Calculated properties

## Br₆Pu₂Tl in P3̄1m
r²SCAN+U results
net spin moment: 1.22 μ_B/atom